{"compound": "C4H5NO4S", "space_group": "P-1", "system": "(100) in-plane biaxial strain of -1%", "method": "HSE06+D3(BJ)", "computed bandgap [eV]": 4.85}
{"compound": "Ti4Sr4O11", "space_group": "Amm2", "method": "GGA-PBEsol", "computed bandgap [eV]": 0.00}
{"compound": "IrSn2", "space_group": "Fm-3m", "system": "+1.5% biaxial strain in the (110) plane, other dimensions held", "method": "HSE12s", "computed bandgap [eV]": 0.00, "observed": "unstrained IrSn2 (Fm-3m): band gap = 0 eV (a metal, no gap)"}
{"compound": "SnGaO3", "space_group": "P-31m", "system": "in the unit cell of AlSnO3", "method": "DD-r2SCANH", "computed bandgap [eV]": 4.51}
{"compound": "GaY4Mg3", "space_group": "P4/mmm", "system": "+4.5% (001) biaxial strain, out-of-plane dimension fixed", "method": "r²SCAN", "computed bandgap [eV]": 0.00}
{"compound": "PbGaYSi", "space_group": "P4/mmm", "method": "r²SCAN", "computed bandgap [eV]": 0.00}
{"compound": "Al3ZnNiPtZr3", "space_group": "P-6", "method": "PBEsol+DMFT", "computed bandgap [eV]": 0.00}
{"compound": "acetonitrile", "space_group": "P2_1/c", "system": "under 1.5 GPa", "method": "B3LYP+SOC", "computed bandgap [eV]": 8.25}